formula, functional, remark, result
gas-phase reaction Sn(NEt2)4 + HF → SnF(NEt2)3 + HNEt2, ωB97M-V//PBE0-D3(BJ), not checked against measurements; the reactants first form a complex; the barrier from the reactants' complex may be much higher, "activation enthalpy at 298 K (one step, from separated reactants) -53.0 kJ/mol; Gibbs energy of activation at 298 K and 1 bar (one step, from separated reactants) -5 kJ/mol; Gibbs energy of activation at 500 K and 1 bar (one step, from separated reactants) 28 kJ/mol; Gibbs energy of activation at 700 K and 1 bar (one step, from separated reactants) 60 kJ/mol"
reaction of YCl3 with Si2H6 to form Y(SiH3)Cl2 and SiH3Cl in the gas phase, PBE0-D3(BJ)//ωB97X-D3(BJ), not checked against measurements; the saddle lies below the separated products, "activation enthalpy at 298 K (from separated reactants, singlet path) 87.3 kJ/mol"
gas-phase reaction TiCp(OMe)3 + HF → TiCpF(OMe)2 + MeOH, ωB97M(2)//PBE0-D3(BJ), not checked against measurements; the reactants first form a complex; the barrier from the reactants' complex may be much higher, "activation enthalpy at 298 K (one step, from separated reactants) -16.0 kJ/mol"
gas-phase reaction WEt6 + NH3 → WEt5(NH2) + C2H6, CCSD(T)//PBE0-D3(BJ), not checked against measurements; the barrier from the reactants' complex may be much higher, "activation enthalpy at 298 K (one step, from separated reactants) 73.7 kJ/mol"